Task: estimate the DFT-PBEsol result for MoSi₂ (C11b), (112)[11̄0] symmetric tilt GB, Cu on Mo site (one solute atom per 0.82 nm²) (remark: not checked against measurements).
Answer: segregation energy at the most stable site, relative to a substitutional site in bulk MoSi₂ (negative = favorable segregation) -0.55 eV